{"formula": "amorphous In-Ga-Zn oxide (In:Ga:Zn = 3:1:1)", "case": "In atom (bonded to 5 O; 3.64 Å from the defect) at interstitial H (charge -1; as a hydroxyl; nearest metals In at 2.7 Å, In at 2.7 Å, In at 3.0 Å, In at 3.3 Å and In at 3.5 Å)", "xc": "r2SCAN", "remark": "such values missed their lab check, which had only other elements; a learned potential made the glass; it may ionize in a larger cell; metals trap two of the electrons, and in HSE06 such forms are almost never as stable as charge +1", "quadrupole coupling C_Q of ¹¹⁵In [MHz]": 261, "field-gradient asymmetry η": 0.54}
{"formula": "amorphous mixed oxide of indium, gallium and zinc in the atomic proportions 2:1:2", "case": "In atom (bonded to 5 O; 3.81 Å from the defect) at an O vacancy (charge 0; the missing O was bonded to 3 In and 1 Ga; nearest metals Ga at 1.8 Å, In at 2.0 Å, In at 2.4 Å, In at 2.5 Å and Ga at 3.5 Å)", "xc": "LAK on r2SCAN geometries", "remark": "such values missed their lab check, which had only other elements; a learned potential made the glass", "quadrupole coupling C_Q of ¹¹⁵In [MHz]": 224}